formula  symmetry  case  functional  remark  calculated width of the largest electronic gap close to EF [eV]  net spin magnetic moment per cell [μB]  maximum site-projected spin moment [μB]
NaAgC2N2  R-3m  Hg substituting for Ag, 1 in 4  PBE0-1/3  doubtful: the k-mesh, or the interpolation on it, may be too coarse  3.217  0.000  0.000